Computed values

Formula; Symmetry; Theory; Remark; Electron effective mass [m_e]
MnSbO2I; P21/m; mTASK; "not the ground state; doubtful"; 0.95
CaSnP2; I-42d; PBEsol; -; 0.70
C2INO; P-1; r²SCAN+D3(BJ); -; 4.04
Lu2In2GaN5; R-3m; r²SCAN; -; 0.16
ordered Sc0.5In0.25Al0.25N; Pm; LDA; -; 0.26
K3SbS2Se2; Fmm2; MN15-L; -; 0.46
ordered Na0.4K0.6Br; C2/m; r²SCAN; -; 0.37
K2HgCl4; C2/m; r²SCAN+D3(BJ)-ATM; -; 0.51
ordered InSbS1.5Se1.5; R3m; r²SCAN+D3(BJ); -; 0.27
K2SrOsO6; Fm-3m; PBEsol; -; 0.80
Sr2InO3Cl; P4/nmm; vdW-DF-C09; -; 0.34
CaSnO2S; P4mm; rMS-RPBEl; -; 0.16
Rb2K3NaF6; C2; r²SCAN+D3(BJ); -; 0.55
Cs2AuI; R-3m; vdW-DF2; -; 0.40
CsNaLiTaS4; I-4; r²SCAN; -; 1.33
ordered TiNiGe0.5Si0.5; R3m; LDA; -; 0.86